DFT results

rutile (001) TiO₂/GeO₂ SL, fully relaxed P4̄21m cell, repeat of 2 + 2 cation layers, referred to ideal rutile axes, a no longer than b | PBEsol (remark: not checked against measurements) | lattice constant a: 4.495 Å | b lattice parameter: 4.495 Å | length of lattice vector c: 2.938 Å | formula-unit volume: 29.68 Å³
Ta (elemental tantalum) (Im3̄m, No. 229), freestanding 0.94 nm (110) film, d = 4 ML, current parallel to [001], T = 300 K | r2SCAN (remark: not checked against measurements) | width-normalized ballistic conductance at ΔE_F = -0.2 eV: 22.1 G₀/nm | width-normalized ballistic conductance at ΔE_F = -0.1 eV: 19.1 G₀/nm | width-normalized ballistic conductance at ΔE_F = +0.1 eV: 18.3 G₀/nm | width-normalized ballistic conductance at ΔE_F = +0.2 eV: 17.6 G₀/nm
Ca₂Pd₂Cd (Immm, No. 71), r2SCAN-optimized geometry with lattice parameters a < b < c | r2SCAN + Boltzmann transport with a constant mean free path (remark: not checked against measurements) | three-axis average of the transverse orbital MR at a field-mean free path product of 100 T nm: 1.3 % | three-axis average of the transverse orbital MR at a field-mean free path product of 1000 T nm: 32 % | relative resistivity change from orbital motion in a longitudinal magnetic field, averaged over three axes at Bℓ = 100 T nm: 0.66 % | relative resistivity change from orbital motion in a longitudinal magnetic field, averaged over three axes at Bℓ = 1000 T nm: 12 %
Mo (molybdenum) (Im3̄m, No. 229), (110) cleavage through a layer of interstitial H, H areal density 3.56 nm⁻², i.e. 1 per 4 in-plane primitive cells, uncharged cell, interlayer spacing 2.23 Å at the cut | r2SCAN | traction at a rigid opening displacement of 0.25 Å: 27.8 GPa | traction at a rigid opening displacement of 0.45 Å: 35.3 GPa | traction at a rigid opening displacement of 0.57 Å: 36.3 GPa | traction at a rigid opening displacement of 0.65 Å: 36.0 GPa | traction at a rigid opening displacement of 0.9 Å: 32.1 GPa | traction at a rigid opening displacement of 1.4 Å: 20.6 GPa
the gas-phase dissociation (SiCl3)2O⁻ → SiCl3OSiCl2⁻ + Cl, parent molecule: hexachlorodisiloxane | ωB97M-V//ωB97X-D3(BJ) (remark: not checked against measurements) | dissociation energy at 0 K: 2.45 eV
HBr attack on a GaCl₂(H₂O)-SbH₂ cluster representing GaSb with Ga–Sb bond rupture in aqueous medium, microsolvated by 3 additional H2O, c(preassociated etchant) = 1 mol/L, entering ligand first adds to the metal center | LC-ωPBE-D3(BJ)/SMD//B3LYP-D4 (remark: this method missed its lab check; includes the metal's uptake of water; the metal may hold too few waters) | Gibbs energy at 25 °C of transition state 1 (Ga–Br formation with Ga–O scission) with respect to the infinitely separated reactants: 35.5 kJ/mol | relative Gibbs energy of intermediate 1 (bond intact, new group other than H2O on the metal center, 25 °C, separated reactants = 0): -12.8 kJ/mol | relative Gibbs energy of TS2 (hydrogen transfer, 25 °C, separated reactants as zero): 47.7 kJ/mol | second-intermediate free energy referenced to the free reactants (bond not yet broken, entering group other than water bonded to the metal, 25 °C): 16.6 kJ/mol | ΔG(separated reactants → Ga-Sb cleavage TS3) at 25 °C: 41.1 kJ/mol | Gibbs free energy of the product complex relative to the separated reactants at 25 °C: -19.2 kJ/mol
amorphous InGaZnO₄ with 6.9 OH/nm², MoO2Cl2 adsorbed on a full inhibitor layer of aniline (bound by aniline + OH* → C6H6N* + H2O; 4.3 per nm²), less one molecule per cell,, 1.16 nm² periodic slab model | transition-state theory on rev-vdW-DF2//r2SCAN+rVV10 (remark: not checked against measurements; one patch of a glass that a learned potential made; the slab has a lower form; with estimated vibrations) | Arrhenius E_des for intact molecular desorption at 400 °C: 0.68 eV | log10 of the first-order rate constant for molecular desorption in s⁻¹ at 250 °C: 10.4 | log10 of the first-order rate constant for molecular desorption in s⁻¹ at 400 °C: 11.9 | log10 of the first-order rate constant for molecular desorption in s⁻¹ at 550 °C: 12.8
SiH on Ni(111), periodic surface cell of 0.85 square nanometres | optB88-vdW//rev-vdW-DF2 (remark: not checked against measurements; the surface itself rearranges) | E_form per adsorbate (mean, 14.2 nm⁻², reference states SiH₄(g), H₂(g)): -0.74 eV
amorphous HfO₂ with 6.7 OH/nm², reaction O-H* + Hf(NMe2)4 → O-Hf(NMe2)3* + HNMe2 (Hf(NMe2)4 = tetrakis(dimethylamido)hafnium) at a full inhibitor layer of (dimethylamino)trimethylsilane (bound by SiMe3(NMe2) + H* → SiC3H9* + C2H7N; 2.5 per nm²), 1.19 nm² periodic slab model | ωB97M-V//r2SCAN+rVV10 (remark: not checked against measurements; one patch of a glass that a learned potential made; the top may be a constrained point on the way into the layer) | apparent barrier (transition state vs. separated reactants): 0.65 eV | transition-state energy relative to the adsorbed state: 1.75 eV | TS energy on the inhibited surface relative to that on the uninhibited surface, each at its best site: 2.78 eV
V_O near the a-SiO₂/a-InGaZnO₄ interface, model 2, 5.7 Å into the a-SiO₂ from interface 1 | TASK (remark: one site in one model; shallow levels aren't counted) | stable charge state at the a-InGaZnO₄ VBM: 2 e | stable charge state with the Fermi level at the conduction band minimum of a-InGaZnO₄: 0.00 e
amorphous indium gallium zinc oxide with an atomic ratio of In:Ga:Zn = 1:1:2, Zn atom (bonded to 4 O; 3.67 Å from the defect) at an O vacancy (charge 0; the missing O was bonded to 1 In and 3 Zn; nearest metals In at 1.6 Å, Zn at 1.8 Å, Zn at 2.3 Å, Zn at 2.4 Å and Ga at 3.6 Å) | LAK on r2SCAN geometries (remark: such values missed their lab check; a learned potential made the glass) | ⁶⁷Zn quadrupolar coupling constant C_Q: -19.2 MHz
electron-impact ion-pair formation from gas-phase CrOBr giving CrO⁺ and Br⁻ | PBE0-D3(BJ)//ωB97X-D3(BJ) (remark: not checked against measurements) | thermodynamic threshold energy at 0 K: 8.62 eV